[a collision-limit estimate on PBE0-D3(BJ)] gas-phase reaction IrF2 → IrF + F (remark: not checked against measurements; spin-orbit coupling is treated only roughly): log10 of the upper limit to the high-pressure-limit rate constant (s⁻¹) at 200 °C = -36.9, log10 of the upper limit to the high-pressure-limit rate constant (s⁻¹) at 300 °C = -27.5, log10 of the upper limit to the high-pressure-limit rate constant (s⁻¹) at 400 °C = -21.0